Calculated properties

ordered ZnTe₀.₈S₀.₂(010) surface (Imm2, #44), terminated by Zn over Te, Te, Zn and ZnS, from the bulk band edges by r2SCAN+rVV10 => IP 5.2 eV
Pd(SO4)2 (C2/m), (110) surface, ending in O over O and S, from the bulk band edges by r2SCAN+rVV10 => electron affinity χ 7.2 eV
Nd₃Au₃Bi₄(211) surface (I4̄3d, #220), terminated by Bi over Nd, from the bulk band edges by r2SCAN+rVV10 (remark: 4f levels left out) => IP 4.3 eV
beta-gallium(III) selenide(010) surface, terminated by half a plane of Ga₂Se₂ over GaSe, from the bulk band edges by HSE06 => IP 6.5 eV